Simulation summary

## rearranged fluorinated wurtzite ZnO(10-10) with surface F, after HF adsorption to a coverage of 4.5 nm⁻², reaction HF(g) → HF(surface, split or whole), 1.34 nm² cell
RPBE//r2SCAN+rVV10 results
remark: not checked against measurements; a rebuilt layer, which a real surface needn't reach
integral reaction energy at this coverage, averaged from zero coverage: -0.40 eV
average reaction energy from 3.0 per nm² to this coverage: -0.20 eV

## Cl-exchanged OH,H-co-terminated Si(100)-(2×1) (one OH and one H per dimer, every OH on the same side of the row) with 0.8 OH per nm² converted to Cl, reaction OH(surface) + 1/2 Cl2(g) → Cl(surface) + 1/2 O2(g) + 1/2 H2(g), 1.18 nm² cell
r2SCAN+rVV10 results
remark: this method missed its lab check on metals
integral reaction energy at this coverage, averaged from zero coverage: 1.33 eV

## anatase TiO2(101), initially without adsorbates, modified by swapping 1.7 O per square nanometre for 2 Cl apiece, reaction O(surface) + Cl2(g) → 2 Cl(surface) + 1/2 O2(g), 1.16 nm² cell
HSE06//r2SCAN+rVV10 results
remark: not checked against measurements
integral reaction energy at this coverage, averaged from zero coverage: -0.05 eV

## hydroxyl-terminated monoclinic-phase HfO2(001) carrying 7.6 bridging OH groups per nm², after 0.9 OH groups per nm² were each replaced by one F, reaction OH(surface) + 1/2 F2(g) → F(surface) + 1/2 O2(g) + 1/2 H2(g), 1.05 nm² cell
HSE06//r2SCAN+rVV10 results
remark: not checked against measurements
integral reaction energy at this coverage, averaged from zero coverage: -0.78 eV

## clean NiAl(110) surface after uptake of 4.3 O atoms/nm², reaction H2O(g) → O(surface) + H2(g), 0.92 nm² cell
r2SCAN+rVV10 results
remark: this method missed its lab check
integral reaction energy at this coverage, averaged from zero coverage: -1.18 eV

## tungsten (110) surface, bare before adsorption, with 21.2 × 10¹⁴ H atoms/cm² adsorbed, reaction 1/2 H2(g) → H(surface), 0.85 nm² cell
RPBE//r2SCAN+rVV10 results
remark: r2SCAN+rVV10 missed its lab check
integral reaction energy at this coverage, averaged from zero coverage: -0.39 eV
average reaction energy from 14.2 per nm² to this coverage: -0.01 eV

## initially bare Pt(111), after adsorbing 22.5 H per nm², reaction H(g) → H(surface), 0.80 nm² cell
RPBE//r2SCAN+rVV10 results
remark: r2SCAN+rVV10 missed its lab check; a rebuilt layer, which a real surface needn't reach; r2SCAN+rVV10's magnetism here may be an artefact
integral reaction energy at this coverage, averaged from zero coverage: -2.45 eV

## copper (111) surface, bare before adsorption, with 4.6 × 10¹⁴ Br atoms/cm² adsorbed, reaction 1/2 Br2(g) → Br(surface), 0.66 nm² cell
r2SCAN+rVV10 results
remark: this method missed its lab check
integral reaction energy at this coverage, averaged from zero coverage: -2.21 eV
average reaction energy from 1.5 per nm² to this coverage: -2.23 eV

## β-Si3N4(0001) precovered with 6.0 F/nm² and 6.0 NH/nm², with 2.0 N/nm² each then replaced by 3 F, reaction N(surface) + 3/2 F2(g) → 3 F(surface) + 1/2 N2(g), 1.50 nm² cell
RPBE//r2SCAN+rVV10 results
remark: not checked against measurements; a rebuilt layer, which a real surface needn't reach
integral reaction energy at this coverage, averaged from zero coverage: -9.40 eV

## initially bare MgO(100), after replacing 8.5 O per nm² by 2 F each, reaction O(surface) + F2(g) → 2 F(surface) + 1/2 O2(g), 1.41 nm² cell
rev-vdW-DF2//r2SCAN+rVV10 results
remark: not checked against measurements; a rebuilt layer, which a real surface needn't reach
integral reaction energy at this coverage, averaged from zero coverage: -5.17 eV

## clean RuAl(110) surface after uptake of 1.0 N atoms/nm², reaction NH3(g) → N(surface) + 3/2 H2(g), 1.00 nm² cell
r2SCAN+rVV10 results
remark: this method missed its lab check; r2SCAN+rVV10's magnetism here may be an artefact
integral reaction energy at this coverage, averaged from zero coverage: 0.01 eV

## molybdenum (110) surface, bare before adsorption, with 10.7 × 10¹⁴ Cl atoms/cm² adsorbed, reaction Cl(g) → Cl(surface), 0.84 nm² cell
r2SCAN+rVV10 results
remark: this method missed its lab check
integral reaction energy at this coverage, averaged from zero coverage: -4.03 eV

## monolayer MoS2, after adsorbing 2.9 Cl per nm², reaction HCl(g) → Cl(surface) + 1/2 H2(g), 1.40 nm² cell
HSE06//r2SCAN+rVV10 results
remark: not checked against measurements; a rebuilt layer, which a real surface needn't reach; this coverage is unstable against its neighbours, or a lower structure was missed
integral reaction energy at this coverage, averaged from zero coverage: 1.78 eV

## initially bare α-MoO3(010), after replacing 1.5 O per nm² by 2 F each, reaction O(surface) + F2(g) → 2 F(surface) + 1/2 O2(g), 1.29 nm² cell
RPBE//r2SCAN+rVV10 results
remark: not checked against measurements; the slab may be too thin
integral reaction energy at this coverage, averaged from zero coverage: -3.13 eV

## initially clean Ge(100)-p(2×2) with buckled dimers after adsorption of 6.3 O atoms per nm², reaction O(g) → O(surface), 1.28 nm² cell
HSE06//r2SCAN+rVV10 results
remark: r2SCAN+rVV10 missed its lab check on metals; a rebuilt layer, which a real surface needn't reach
integral reaction energy at this coverage, averaged from zero coverage: -5.31 eV

## iridium (111) surface, bare before adsorption, with 5.2 × 10¹⁴ I atoms/cm² adsorbed, reaction I(g) → I(surface), 0.76 nm² cell
RPBE//r2SCAN+rVV10 results
remark: r2SCAN+rVV10 missed its lab check
integral reaction energy at this coverage, averaged from zero coverage: -2.15 eV